Simulation summary

In3AlAs4 (P-43m), interstitial H, an ordered alloy; r²SCAN+rVV10; r_min(H–As), charge state q = +1 1.51 Å; r_min(H–Al), charge state q = -1 1.67 Å
monoclinic As2Te3, hydrogen at the tellurium position, Wyckoff position 4i, 3-fold coordinated by As, average bond length 2.80 Å; DD-RSH-CAM; r_min(H–As), charge state q = +1 1.54 Å; hydrogen displacement from the lattice site in the +1 charge state 1.26 Å; r_min(H–As), charge state q = -1 1.53 Å; hydrogen displacement from the lattice site in the -1 charge state 1.26 Å